PET-MAD-S 1.6 (machine-learned potential) gives ordered BeZnS0.5Te1.5 (Pmm2, No. 25) an average volume per atom of 23.2 Å3/atom. PET-MAD-S 1.6 (machine-learned potential) predicts that lead disulfide (I4/mcm, No. 140) has a maximum phonon frequency at Γ (simulation cell) of 463.8 cm^-1. DFT-LDA predicts that D03 GaFe3 (Fm-3m, No. 225) has a density of electronic states g(E) within roughly 0.2 eV on either side of the Fermi level of 0.946 states/eV per atom, a Fermi velocity averaged over the Fermi surface of 2.299 10⁵ m/s, a spin polarization near the Fermi level of -42.38 % and a maximum site-projected spin moment of 2.406 μB. As measured, it has an ordered moment of 1.5 μB (for Fe, 298 K, site A). MACE-MPA-0 (machine-learned potential) gives HfNb2Mo3 intermetallic (Cmmm, No. 65) (using the TiNb2Mo3 cell parameters) (remark: without LO-TO splitting) a top zone-centre optical mode of 243 cm^-1. r2SCAN meta-GGA gives Li3Cl2At (Imm2, No. 44) a static dielectric constant κ of 5.5. HSE06+D3(BJ) predicts that BiP3O4F4 (P1, No. 1) has an electron effective mass m* of 0.77 mₑ. DFT (PBEsol) gives PbSnSe4O12 (P-1, No. 2) an electron effective mass m* of 1.17 mₑ. HSE06 hybrid DFT gives Ga2TaAsO8 (Cmmm) a calculated direct band gap of 3.090 eV. TASK gives RbTlInNbTe4 (I222) (remark: doubtful) a hole effective mass mh* harmonically averaged over directions of 0.548 mₑ. r2SCAN meta-GGA gives ordered Hg0.8Zn0.2S (I-4m2, No. 119) (uniaxial [100] strain of +1%) an average volume per atom of 24.7 Å3/atom. DFT (PBEsol) gives calcium zinc oxide (Ca2ZnO3) (Immm, No. 71) an enthalpy of formation of -2.38 eV per atom. r2SCAN meta-GGA predicts that mercury lead sulfide (HgPbS2) (Cm, No. 8) (remark: doubtful) has an electron effective mass m* of 0.63 mₑ. r2SCAN meta-GGA gives barium rhenium hydride (Ba2ReH7) (Cm, No. 8) an average volume per atom of 14.4 Å3/atom. r²SCAN+rVV10 predicts that NiAu2Cu intermetallic (Pmmm, No. 47) has a density of electronic states g(E) within roughly 0.2 eV on either side of the Fermi level of 0.477 states/eV per atom and a Fermi velocity averaged over the Fermi surface of 5.676 10⁵ m/s. LAK gives RaIn2Br6 (R3) (remark: doubtful) a hole effective mass mh* harmonically averaged over directions of 2.861 mₑ. PBEsol+D3(BJ) gives ordered Cd0.25Hg0.75Te (P-4m2, No. 115) (using the MgHg3Te4 cell parameters) a lowest zone-center optical phonon frequency (negative if imaginary) of 13.15 cm^-1.